Q: What does rev-vdW-DF2 give for atomic carbon on the aluminum/nickel-terminated NiAl(110) surface precovered with oxygen at 10.7 atoms/nm² (A = 0.94 nm²) (remark: the surface itself rearranges)?
A: The shortest bond from adsorbate C to surface Ni is 1.82 Å and the shortest bond from adsorbate C to surface Al is 1.99 Å.

Q: What does rev-vdW-DF2 give for SiOC(CH3)(CHC(CH3)(O)) adsorbed on Ni(111)?
A: The shortest bond from adsorbate C to surface Ni is 1.99 Å, the shortest bond from adsorbate O to surface Ni is 2.02 Å, the shortest bond from adsorbate Si to surface Ni is 2.15 Å, the longest C-C bond length within the adsorbate is 1.51 Å, the longest C-O bond length within the adsorbate is 1.43 Å and the O-Si bond length within the adsorbate is 1.69 Å.

Q: What does rev-vdW-DF2 give for CHC adsorbed on δ-Ni₂Si(100) (b < a < c setting) with Ni termination?
A: The shortest bond from adsorbate C to surface Ni is 1.83 Å, the C-C bond length within the adsorbate is 1.28 Å and the C-H bond length within the adsorbate is 1.08 Å.